First-principles data

Formula & Symmetry & Functional & Result \\
\hline
Sc₂MgFeC & #123 & DFT-r2SCAN & elastic tensor component C11 224 GPa; elastic tensor component C12 18.8 GPa; elastic tensor component C13 37.4 GPa; elastic tensor component C33 228 GPa; elastic tensor component C44 74.1 GPa; elastic tensor component C66 37.5 GPa \\
Li₂Ge₄O₉ & #29 & r²SCAN with spin–orbit coupling & valence-band spin splitting 0.00 meV; conduction-electron spin splitting 0.00 meV \\
DyTaO4 & C2/c & DFT-r2SCAN & bulk modulus 169 GPa \\
Pt₂SbS₄ & #88 & DFT-r2SCAN & shear elastic modulus 38.5 GPa; E-modulus 101 GPa; Poisson's ratio (μ) 0.31; ρ 7.90 g/cm3; bulk modulus 89.4 GPa; universal elastic anisotropy (A_U) 1.6 \\
InSbO4 & P21/c & DFT-r2SCAN & magnitude of the Sb quadrupole coupling constant 164 MHz; highest zero-field quadrupole resonance frequency of the Sb nuclei 48.6 MHz \\
CsI₂Br & #62 & r²SCAN+rVV10 & elastic tensor component C11 20.6 GPa; elastic tensor component C12 5.4 GPa; elastic tensor component C13 12.6 GPa; elastic tensor component C22 21.1 GPa; elastic tensor component C23 6.5 GPa; elastic tensor component C33 17.3 GPa \\
Rb2Ca(SeO3)2 & R-3m & DFT-r2SCAN & E(VB) − E(VB−1) 0.16 eV \\
Co₂NiAl₄ & #166 & DFT-r2SCAN & number of electrons in occupied 3d states per Co atom 8.2; barycentre of the filled part of the Co 3d band referenced to the Fermi energy -1.51 eV; number of electrons in occupied 3d states per Ni atom 8.9; barycentre of the filled part of the Ni 3d band referenced to the Fermi energy -2.30 eV; number of electrons in occupied 3p states per Al atom 2.2; barycentre of the filled part of the Al 3p band referenced to the Fermi energy -3.84 eV \\